When Cl replacing O (next to 2 Ti) in Ti2NbSr3O9 in P-3m1, trigonal (1 in 27) is calculated with DFT-PBEsol, the ΔE_sub is 3.5 eV.
We ran DFT-r2SCAN on Cu replacing Si in X1-LSO (1 in 4) and found that its ΔE_sub is 9.7 eV.
We ran DFT-HSE06 on Bi replacing Ir (site 2 of 2) in Ir3Fe in P4/mmm, tetragonal (1 in 24) (remark: doubtful: it includes the strain energy of another functional's geometry) and found that its ΔE_sub is 1.0 eV.
When Hg replacing Au (14-fold site) in Ag3Au3Mg2 in Immm, orthorhombic (1 in 12) is calculated with DFT-PBEsol, the ΔE_sub is 0.4 eV.
When Mn replacing Si in linzhiite (iron disilicide) (1 in 16) is calculated with DFT-PBEsol, the ΔE_sub is 1.1 eV.
When Ti replacing Mn in InMnV6 in Pm-3, cubic (1 in 4) is calculated with DFT-HSE06, the ΔE_sub is -1.4 eV.
We ran DFT-r2SCAN on S replacing O (site 1 of 6) in CoI2O6 in P2_1, monoclinic (1 in 24) (remark: doubtful) and found that its ΔE_sub is 2.3 eV.
When P replacing Ge (site 2 of 3) in Sn2Ge3Si7 in Pm, monoclinic (1 in 6) is calculated with BEEF-vdW (remark: doubtful: it includes the strain energy of another functional's geometry), the ΔE_sub is 0.6 eV.
We ran DFT-PBEsol on Ga replacing Zn in Zn3Si3WO12 in R3, rhombohedral (1 in 6) and found that its ΔE_sub is 1.1 eV.
When Cd replacing Sn in Sn2In3CoCa3 in P-62m, hexagonal (1 in 6) is calculated with DFT-HSE06, the ΔE_sub is 0.5 eV.
We ran r²SCAN+rVV10 on Au substituting for Hg (site 1 of 2) in MgCd3Hg2S6 in Cm (1 in 6) (remark: doubtful: it includes the strain energy of another functional's geometry) and found that its ΔE_sub is 1.5 eV.
When Te replacing S in CdCu2SiSSe3 in Cm, monoclinic (1 in 4) is calculated with PET-OMAD-S+D3(BJ) (machine-learned potential), the ΔE_sub is 1.3 eV.